Simulation summary

Within SevenNet-l3i5 (machine-learned potential), the (100) Sr2TiSnO6 surface [P4/mbm, No. 127] (8.5-Å-thick slab) is found to have a γ_surf of 1.0 J/m2. brannerite-type CdV2O6 [C2/m, No. 12] was studied in GGA-PBE (remark: doubtful: it includes the strain energy of another functional's geometry), where its ΔE_f equals -2.1 eV per atom. Within GGA-PBE, W_Re in Ti2ReRu [Fm-3m, No. 225] (on 1 of 8 sublattice sites) is found to have a density of states within about 0.4 eV of the Fermi energy of 0.698 states/eV per atom. Within PET-OMat-S+D3(BJ) (machine-learned potential), a two-dimensional crystal of WSSe [P-3m1, No. 164] (layer number N = 1) is found to have a cleaving energy of 0.5 J/m2. Within MACE-MPA-0 (machine-learned potential), InAl5As6 [P-3m1, No. 164] is found to have an elastic stiffness coefficient c44 of 28.63 GPa and a ν_H of 0.332. the (11-20) Ti3NbCN3 surface [R3m, No. 160] (7.6-Å-thick slab) was studied in r²SCAN, where its density of states within about 0.2 eV of the Fermi energy equals 0.464 states/eV per atom. Sb_W in ordered Mo0.5W0.5Se2 [P-3m1, No. 164] (on 1 of 6 sublattice sites) was studied in PBE+D3(BJ), where its a equals 3.324 Å, its unit-cell parameter c equals 25.46 Å, its average distance from the dopant site to its 6 nearest neighbors equals 2.729 Å and its ΔV/V (per-atom volumes) equals 2.422 %. Within PET-MAD-S 1.6 (machine-learned potential), the (100) surface of ZrTiGe2Si2 [C2] (10.9 Å film) is found to have a γ_surf of 1.4 J/m2. Within PET-MAD-S 1.6+D3(BJ) (machine-learned potential), Al4BSb5 [Imm2] is found to have a volume of 27 Å³/atom. Within GGA-PBEsol, the (111) surface of NiSi2 [Fm-3m] (6.2 Å film) is found to have a γ_surf of 1.3 J/m2. Within GGA-PBEsol, the (100) ZrTa2Ga9 surface [C2/m, No. 12] (20.7-Å-thick slab) is found to have a theoretical E_gap of 0.0 eV. PtAu [P4/mmm, No. 123] was studied in GGA-PBEsol, where its isotropically averaged Drude plasma energy equals 6.852 eV, its ħω_p,ab equals 7.051 eV, its c-axis Drude plasma frequency equals 6.435 eV, its direction-averaged resistivity scaling figure of merit (ρ_0λ) equals 7.597 10⁻¹⁶ Ω m², its basal-plane ρλ equals 6.987 10⁻¹⁶ Ω m² and its ρλ figure of merit for c-axis transport equals 9.206 10⁻¹⁶ Ω m². ordered Al0.75Ga0.25N [P-43m, No. 215] was studied in SevenNet-l3i5 (machine-learned potential), where its volume equals 11 Å³/atom. Within GGA-PBE, the (100) Si3GeSn2 surface [I-4m2, No. 119] (film thickness: 8.3 Å, termination: H) is found to have a conduction band minimum below the vacuum level of 3.6 eV. the (11-20) CoCu surface [P-6m2, No. 187] (7.4-Å-thick slab) was studied in GGA-PBEsol, where its magnetic moment per atom equals 0.8 μB/atom. Within LAK, HfTa2C3 [P2/m, No. 10] (remark: doubtful: it includes the strain energy of another functional's geometry) is found to have a ΔE_f of -0.8 eV per atom. Cl_Te (site 1 of 2) in ordered WS0.5Se0.5Te [P3m1, No. 156] (on 1 of 8 sublattice sites) was studied in r2SCAN+rVV10, where its energy of substitution equals 0.1 eV. ordered Cd0.75Hg0.25Te [Pm-3m, No. 221] was studied in GGA-PBE (remark: doubtful), where its density of states within about 0.4 eV of the Fermi energy equals 0.369 states/eV per atom. Within GGA-PBE, Sr substituting for Ba in Ba2TiNbO6 [P4/mmm] (1 in 6) is found to have a density of states within about 0.4 eV of the Fermi energy of 0.213 states/eV per atom. Within LDA, the (010) ordered TiNiGe0.5Si0.5 surface [P2_1/m, No. 11] (7.3-Å-thick slab) is found to have an E_vac − E_F of 4.5 eV. Within GGA-PBE, a two-dimensional crystal of ZrSnS4 is found to have an ionisation energy of 6.6 eV. Within GGA-PBE, BaS2 [C2/c, No. 15] is found to have a ΔE_f of -1.4 eV per atom. Within PBE+D3(BJ), NbSn3S8 [P-3m1] is found to have a volume of 22 Å³/atom. Within GGA-PBE, the (110) zinc-blende GaP surface [F-43m, No. 216] (7.7-Å-thick slab) is found to have a conduction band minimum below the vacuum level of 4.1 eV. In the lab, the (110) surface of GaP (F-43m) shows an electron affinity of 3.45 eV (single crystal, (110) face, cleaved surface, approximate preliminary value, photoemission). A sheet of WMoO6 [Pm] (2 layers) was studied in LDA (remark: doubtful), where its conduction band minimum below the vacuum level equals 8.5 eV. Within GGA-PBEsol, a neutral Zr vacancy in HfZrO4 [Pc] (24-atom cell, from the pure elements) (remark: doubtful: the run may have ended in a false, metastable or unconverged electronic or spin state) is found to have an E_f of 16.8 eV. V_Sr⁰ (6-fold site) in palmierite-type Sr3P2O8 (calculated in a cell of 52 atoms) was studied in r²SCAN, where its average nearest-neighbor outward relaxation at the defect site equals 0.063 Å and its maximum displacement of a host atom from its unrelaxed position equals 0.117 Å. Within GGA-PBEsol, a (001) film of TiSi2 (about 8 Å thick, with Hf for the outermost Ti) is found to have an E_vac − E_F of 3.7 eV. Fe2Ni [I4/mmm] was studied in GGA-PBE, where its a equals 2.482 Å, its unit-cell parameter c equals 11.11 Å, its ρ equals 8.263 g/cc, its mean nearest-neighbor separation equals 2.482 Å and its shortest interatomic distance equals 2.482 Å. Within r²SCAN, Cd2Mg3ZnO6 [P1, No. 1] is found to have a volume of 13 Å³/atom. Within GGA-PBE, a sheet of InSe is found to have an ionisation energy of 5.7 eV. Within GGA-PBE, the (11-20) SrZn2Sb2 surface [P-3m1, No. 164] (4.6-Å-thick slab) is found to have a conduction band minimum below the vacuum level of 3.1 eV.